Simulation summary

## Si(111), with one H on each top Si atom, band of the Si-H stretch of SiH bonded to three Si (5 modes per cell) at the reacting site before the step Si-H* + SiMe3(NMe2) → Si-SiMe3* + HNMe2, 1.2 nm² cell
rev-vdW-DF2 results
mean length of the stretching bonds: 1.508 Å

## amorphous SiO$_2$ with 4.1 OH/nm², band of the symmetric Si-C stretch of CH3 bonded to Si (mixed with the motion of the slab's own bonds; one mode per cell) at the reacting site after the step O-H* + SiMe3(OEt) → O-SiMe3* + EtOH, cell area 1.5 nm²
r²SCAN+rVV10 results
remark: one small patch, and a learned potential made the glass; the product may have lower forms
mean length of the stretching bonds: 1.856 Å
Cartesian force constant between the bond's two atoms (along the bond): 15.6 eV/Å²